Calculated properties

At the B3LYP-D4/C-PCM with no outer waters level, aqueous [GeCl(OH)(H2O)2] (seesaw, singlet) shows a bond length r(O-H) at the H bearing the most positive charge of 0.972 Å, a ZPE correction of 159.7 kJ mol⁻¹ and a coordination number of Ge of 4.
At the RPBE level, NiAl (Pm-3m) (pure shear stress on the (112) plane in the [11-1] direction) (remark: past the first instability in r2SCAN) shows a shear stress based on instantaneous area at a shear strain γ of 35% of 13.4 GPa.
According to HISS, V_Ge near the HfO2/Ge(001) interface (at a depth of 7.5 Å in the Ge from interface 1, between its upper (001) surface and HfO2, site bound to 4 Ge) (remark: one site in one model; not converged with the cell's size; the same calculation in HSE06 missed its lab check) has a thermodynamic transition level ε(-1/-2) relative to the Ge valence band maximum of 0.53 eV and a thermodynamic transition level ε(-2/-3) relative to the Ge valence band maximum of 0.88 eV.
According to r2SCAN+rVV10, an S atom (bonded to 4 Mo of the surface) of reacted SF4 (split into S (on Mo) and 4 × F (on Mo)) on bare Mo(110) slab (θ = 0.89 nm⁻²) (remark: other products may be lower) has a shortest S–Mo_surf bond distance of 2.38 Å, a maximum S–Mo bond distance to the substrate of 2.75 Å and a height above the topmost non-hydrogen atom of the adsorbate-free surface of 1.7 Å.
At the r2SCAN+rVV10 level, the point defect Pt(i) in rhombohedral Sb2Te3 shows a Pt–Te nearest-neighbour bond length for charge 0 of 2.55 Å.
At the rev-vdW-DF2//r2SCAN+rVV10 level, the reaction 1/2 H2(g) → H(surface) on Si(111):H with one H on every top-layer Si atom, plus 6.9 adsorbed H per nm² (A = 1.15 nm² per surface cell) (remark: r2SCAN+rVV10 missed its lab check on metals; a rebuilt layer, which a real surface needn't reach) shows a mean ΔE_rxn from 5.2 nm⁻² up to this coverage of 0.21 eV.
According to LAK on r2SCAN geometries, an O atom (bonded to 2 In and 2 Zn; 2.87 Å from the defect) at an O vacancy (charge +2; the missing O was bonded to 2 In and 2 Zn; nearest metals Zn at 2.2 Å, In at 2.5 Å, In at 2.6 Å, Zn at 2.7 Å and Zn at 3.1 Å) in amorphous indium zinc oxide with an atomic In:Zn ratio of 1:2 (remark: such values missed their lab check; a learned potential made the glass) has a C_Q (e²qQ/h) of ¹⁷O of 4.93 MHz.
According to r2SCAN-D4/SMD//B3LYP-D4 with no outer waters, the aqueous conversion of [MoO(C3H2O4)(OH)(H2O)2] (distorted octahedral, doublet, ligand bound by 2 carboxyl O) to [MoO(C3H3O4)(OH)2(H2O)2] (octahedral, doublet, ligand bound by 1 carboxyl O, protonated at carboxyl O) (balanced by liquid water; ligand, in any protonation state: malonate) (remark: not checked against measurements) has a ΔG⦵ at 25 °C of 4.4 kJ mol⁻¹.
According to harmonic transition-state theory on r2SCAN+rVV10//rev-vdW-DF2, O2* dissociation to 2 O* on Cp/Ir(111) at 1.2 Cp/nm² (lateral cell area: 1.61 nm²) (remark: the same calculation in rev-vdW-DF2 missed its lab check on clean surfaces' barriers) has a log10 of the rate constant of the forward reaction in s⁻¹ at 200 °C of 11.0, a log10 of the rate constant of the forward reaction in s⁻¹ at 300 °C of 11.3, a log10 of the rate constant of the forward reaction in s⁻¹ at 400 °C of 11.6 and a 300 °C reverse rate constant per site at unit coverages, log10(k/s⁻¹) of -10.0.
At the HSE06 hybrid DFT level, Ge on Al's site next to O on N's site in wurtzite AlN (P63mc) (charge +1, spin 1/2, about Cs symmetry, nucleus: Ge with 3 N at 1.89 to 1.90 Å, part of the defect and with the most spin) (remark: this charge is never the stable one) shows a germanium-73 quadrupole coupling constant (QCC) of -7.90 MHz, an EFG asymmetry (V_xx − V_yy)/V_zz of 0.15, a spin-up minus spin-down electron count in the atom's Voronoi cell of 0.437 electrons, a site-projected net spin of s character (PAW sphere) of 0.156 electrons, a net p-electron spin within the atom's projector augmented-wave sphere of 0.186 electrons and an integrated d spin density inside the atomic PAW sphere of 0.001 electrons.
At the rev-vdW-DF2 level, the Mo3Si(110) slab with one Rh atom substituted at the Mo site 2.4 Å below its Si-terminated surface shows a height h of Rh above the top atoms of the bare surface of -2.43 Å, a Rh offset from the lattice site of 0.07 Å, a Rh–Si NN distance of 2.44 Å, a Rh–Mo NN distance of 2.54 Å, a Bader charge on Rh of -0.77 e and a maximum displacement of the host atoms of 0.19 Å.
At the ωB97M-V/SMD//B3LYP-D4 level, intermediate II of the aqueous-phase, NH3-assisted hydrolysis of Si–Ge in Si(GeH3)3–GeH3 (SiGe cluster) (3 further explicit waters, etchant at 1 mol/L, associative path; at this point: with the bond broken and a new group on the center) shows an intrinsic atomic orbital partial charge on the central silicon atom of 0.59 e, an intrinsic atomic orbital (IAO) charge of the departing germanium of -0.36 e and a Wiberg bond order of the new Si–O bond of 0.72.
According to optB88-vdW//rev-vdW-DF2, a layer of F atoms on the Al-terminated (110) facet of D0₂₃-type ZrAl3 (lateral cell area: 1.47 nm²) (remark: not checked against measurements; lies above a mixture of thinner and denser layers in rev-vdW-DF2) has an average formation energy per adsorbate with respect to F2 gas, 4.1 adsorbates/nm² of -4.50 eV and an average formation energy per adsorbate with respect to F2 gas, 6.1 adsorbates/nm² of -4.46 eV.
According to PBEsol on HSE06 geometries, an O vacancy with added N (charge 0; spin moment 1 μB; 1.8 Å into the amorphous SiO2 from the interface; nearest its centre are N at 0.0 Å, Si at 1.7 Å and In at 2.1 Å) in a stack of amorphous InGaZnO4 with an amorphous SiO2 overlayer (model #2) (remark: atoms' shifts narrowly missed their lab check; one small model of the interface) has an initial-state ΔBE(Si 2p) due to the defect (single atom, lower ΔBE of 2 site types 3.4 Å from defect center) of -0.01 eV, a defect-induced chemical shift of the silicon 2p binding energy (initial state, one atom, higher-valued of 2 environments at 3.4 Å from the defect centre) of 0.10 eV, an initial-state shift in the 2p binding energy of one silicon atom caused by the defect centered 3.5 Å away of 0.01 eV and an initial-state shift in the 1s binding energy of one oxygen atom caused by the defect centered 3.8 Å away of 0.04 eV.
According to DD-r2SCAN, the point defect Rh(Sn) in rutile SnO2 (P4_2/mnm) (total spin moment of 1 μB in the 0 charge state and 0 μB in the -1 charge state) has a mass-weighted lattice relaxation ΔQ between the 0 and -1 charge states of 0.99 amu^½ Å and a maximum ionic displacement between the 0 and -1 charge states of 0.08 Å.
At the rev-vdW-DF2//r2SCAN+rVV10 level, the ligand transfer F* + SiHCl(CH3)2 → Cl* + SiHF(CH3)2, which hands Cl to a top Hf atom (originally bonded to 6 F) on amorphous HfOF2 model (A = 1.39 nm² per surface cell) (remark: not checked against measurements; one site of one small amorphous model) shows a lowest bound-state energy found, referenced to the separated reactants of -1.12 eV and a ΔE_r from the lowest-energy bound state found to the separated products of 1.03 eV.
According to HSE06-D3(BJ)//r2SCAN+rVV10 with a CCSD(T) cluster correction, the reaction O-H* + Si2Cl6 → O-Si(SiCl3)Cl2* + HCl (first ligand exchange; SiCl3 = trichlorosilyl) on dried amorphous SiO2, with strained, exposed Si and 1.4 free OH per nm² (lateral cell size 1.45 nm²) (remark: r2SCAN+rVV10 missed its lab check on barriers; one patch of a glass that a learned potential made) has an E_TS relative to the separated reactants of 0.13 eV and an E_a,rev (from adsorbed products) of 0.84 eV.
According to HSE06 hybrid DFT, the B(Si)–P(Si) center in HfSiO4 (I4_1/amd) (charge-state-specific ground-state geometry) (remark: not checked against measurements) has an ε(1+/0) − E_v of 0.95 eV, a d(E_T − E_V)/dp, +1/0 level of -7 meV/GPa and a pressure coefficient of E_C − ε(+1/0) of 32 meV/GPa.
According to r2SCAN meta-GGA, an H atom (neighbours Ga at 1.58 Å (which has 3 O), Ga at 1.81 Å (4 O); nearest O at 2.23 and 2.63 Å) at an O vacancy holding one H (charge +1; as H on metal; the missing O was bonded to 3 Ga; nearest metals Ga at 1.7 Å, Ga at 1.9 Å, Ga at 2.3 Å, Ga at 3.0 Å and Ga at 3.7 Å) in amorphous Ga2O3 (remark: such values missed their lab check, which had only other elements; a learned potential made the glass) has a ²H quadrupole coupling constant C_Q of 0.094 MHz and an electric-field-gradient (EFG) asymmetry η of 0.22.
According to r2SCAN+rVV10 with PBEsol's Born charges and ε∞, Hf-site co-substituted SrHfO3 perovskite (1 In + 1 Ta, 8-f.u. cell) (minimum-energy arrangement found, unstressed, SG P-1, axes of the pseudocubic cell labeled a ≤ b ≤ c, single domain, T = 0 K, fixed strain) (remark: this method missed its lab check) has an orientationally averaged static dielectric constant of 28.8, a static k-value in the a direction of 30.5, a static relative permittivity along the b axis of 29.5 and a static dielectric constant along c of 26.5.
At the CCSD(T) with measured sublimation enthalpies level, the reaction WCl5(g) + 5 SiH(CH3)3(g) → W(s) + 5 SiCl(CH3)3(g) + 5/2 H2(g) shows an enthalpy of reaction at 298 K of -5.30 eV.
At the ωB97M-V/SMD//B3LYP-D4 level, the cleavage by HF of the Si–N bond of Si(SiH3)2(NH2)–NHSiH3, a silicon-rich silicon nitride cluster, in aqueous medium (3 additional explicit water molecules, 1 M etchant, associative mechanism) (remark: this method missed its lab check; probably overstates the barrier, as another protonated group would leave first; a lower path may exist; ωB97M-V's Si-N barriers are far below those from measured etch rates) shows a ΔG‡ at 25 °C (maximum rise in G from the reactants or any prior minimum) of 71.9 kJ mol⁻¹, a lg(k/s⁻¹) per bond from Eyring theory at 25 °C and c(etchant) = 1 mol/L of 0.2 and a decimal logarithm of the second-order Eyring rate coefficient per bond in dm³ mol⁻¹ s⁻¹ at 25 °C and infinite dilution of 6.0.
According to ωB97M-V//r2SCAN+rVV10, the ligand transfer Cl* + CF3COOH → CF3COO* + HCl, which hands CF3COO to a top Hf atom (originally bonded to 4 O and 3 Cl) on HfO2(-111) (monoclinic, chlorinated surface, 9.2 Cl/nm²) (A = 1.31 nm² per surface cell) (remark: not checked against measurements; a far lower form of the product probably exists; includes the strain of a crowded layer; the product has a lower form) has a ΔE_rxn (separated reactants → separated products) of 0.05 eV and a desorption energy of the gaseous reaction product of 0.30 eV.
According to HSE06 on r2SCAN geometries, a Ga atom (bonded to 4 O; 3.34 Å from the defect) at an O vacancy (charge +2; the missing O was bonded to 1 Ga and 2 Zn; nearest metals Zn at 2.1 Å, Zn at 2.1 Å, Ga at 2.5 Å, Zn at 2.9 Å and Zn at 3.3 Å) in amorphous gallium zinc oxide with an atomic Ga:Zn ratio of 1:2 (remark: such values missed their lab check; a learned potential made the glass; includes a lasting rearrangement of the glass) has a NQCC C_Q for Ga-71 of 8.5 MHz.